Calculated properties

1. Ni1 Ru1 Y2 (Fm-3m), (110) slab, film thickness 7.1 Å: r²SCAN+rVV10 γ_surf 1.69 J/m^2
2. ordered Hf2.5Zr0.5C2N (P3m1), neutral C-on-N antisite (site 1 of 2), supercell size: 48 atoms: r²SCAN+SOC DOS near EF (about ±0.4 eV) 0.165 states/eV per atom
3. HfTi2Ga2 (P4/mbm), (100) surface, 10.8 Å film: SG4 work function Φ 3.88 eV
4. ordered Mg0.5Cd0.25Hg0.25Te (I-4), Bi dopant on a Te site, on 1 of 16 sublattice sites: DFT (r2SCAN) (remark: doubtful) net spin magnetization integrated over the cell 1.003 Bohr magnetons, largest on-site spin moment 0.280 Bohr magnetons
5. Nb2 Te1 (C2/m): DFT (PBEsol) DOS near EF (about ±0.4 eV) 0.625 states/eV per atom
6. Bi1 Cs1 Li1 Tl1 (R3m), Sn dopant on a Bi site, on 1 of 8 sublattice sites: MACE-MPA-0 (machine-learned potential) substitution energy 0.67 eV
7. VRh6Ga (P4/mmm), neutral Rh vacancy (next to 2 Ga, 8 Rh and 2 V), 32-atom cell, from the pure elements: SG4 (remark: doubtful: it includes the strain energy of another functional's geometry) defect formation enthalpy ΔHf 2.54 eV
8. Hf2Zn3 (Cmcm): DFT (r2SCAN) DOS near EF (about ±0.2 eV) 0.674 states/eV per atom
9. Hf6N5 (C2/m), (110) surface, 13.7 Å film: DFT (PBEsol) DOS near EF (about ±0.2 eV) 0.406 states/eV per atom
10. Cu2 Pd3 V1, (101)-cut slab, ~13 Å thick ({301} of the parent tetragonal lattice), outermost Cu replaced by Au: HISS work function Φ 4.66 eV
11. Ru2 Sc1 Zr1 (Fm-3m), (110) slab, film thickness 9.0 Å: r²SCAN+rVV10 work function Φ 4.23 eV
12. ordered SnSi0.5Ge2.5C (Cm): DFT (r2SCAN) DOS near EF (about ±0.4 eV) 0.123 states/eV per atom, excess enthalpy over a mechanical mixture of Cm SnSi3C and Cm SnGe3C 17.98 meV atom⁻¹